We ran PBEsol+D3(BJ) on BaBiPO6 in P312 and found that its volume is 14.5 Å³ per atom.